Calculated properties

- MoFe2P12 (space group Pbcn): r²SCAN dNN(Fe–P) 2.15 angstrom, minimum P–P interatomic distance 2.23 angstrom, dNN(Mo–P) 2.48 angstrom
- MgZnS2 (space group Pmc21), interstitial H: HSE06 (+/−) CTL above the VBM 2.38 eV, (+/−) CTL below the CBM 1.50 eV
- rutile TiO2, substitutional Pt impurity at the Ti site (Pt_{Ti}): DD-RSH-CAM no-phonon line energy for electron trapping by the defect in charge state +1 3.10 eV, Franck–Condon shift for electron capture at charge +1 1.13 eV, average vibrational quantum for electron capture by a centre of charge +1 63 meV, lower bound on the Huang–Rhys factor S for electron capture in charge state +1 17.9, classical electron capture barrier for charge state +1 0.86 eV, luminescence peak if a centre of charge +1 captures an electron radiatively 1.97 eV
- hexagonal ZnTe (space group P63mc), substitutional Sb impurity at the Te site (Sb_{Te}): r²SCAN+rVV10 with HSE06 band edges acceptor ionization energy (0/−) 0.15 eV, (0/−) CTL below the CBM 2.19 eV
- (101) Zr4N3 surface (space group I4/mmm), terminated by a half-occupied layer of Zr over ZrN: r²SCAN displacement of surface zirconium atoms away from the middle of the slab -0.11 angstrom
- TeSO4 (space group Ima2), O vacancy (V_{O}), site 8c at 0.07 0.64 0.5: r²SCAN with HSE06 band edges (remark: By its imaginary polar vibration the perfect crystal would distort at 0 K, and these numbers are for the undistorted form) number of unpaired electrons in the +2 charge state 0.00, number of unpaired electrons in the +1 charge state 1, number of unpaired electrons in the 0 charge state 0.00, number of unpaired electrons in the -1 charge state 1, number of unpaired electrons in the -2 charge state 0.00
- NixFe1−xMoO4 (x = 0.25) (space group P2/c), substitutionally disordered alloy: r²SCAN+U mixing energy 0.1 meV per atom, ΔH_mix/[x(1 − x)] 0.003 eV per shared site, net magnetic spin moment μ_spin 0.00 μB/atom, density 5.45 g/cm^3, volume expansion relative to Vegard's rule -0.3 %
- (001) (H3O)2ZrF6 surface (space group C2/c), terminated by H over F (out of HF), a half-occupied layer of O, H (out of HF) and H: r²SCAN+rVV10 displacement of surface hydrogen atoms away from the middle of the slab -0.66 angstrom